DFT (LDA) run on YInS2 (R-3m) (remark: without LO-TO splitting) finished: highest Γ-point phonon frequency = 265 cm-1
r2SCAN+D3(BJ) run on trigonal Se, +1% uniaxial deformation along [0001] finished: unit-cell parameter a = 4.295 Å, lattice constant c = 5.071 Å, D_calc = 4.856 g/cm³, average nearest-neighbour interatomic distance = 2.388 Å, shortest Se–neighbor distance in the first coordination shell = 2.388 Å, maximum distance from Se to its first-shell neighbors = 2.388 Å; vs measured: unstrained Se (P3121): a = 4.364 Å (300 K); unstrained Se (gray (metallic), hexagonal, P3121): density = 4.81 g/cm³ (293 K)
DFT-r2SCAN run on ordered MgSe0.5Te0.5 (P3m1), biaxially strained by -1.5% in the (0001) plane finished: atomic volume = 29.3 Å³ per atom
MS-B86bl run on YSc3Cu4 (P4/mmm), on the lattice of YSc3Pd4 finished: theoretical bandgap = 0.00 eV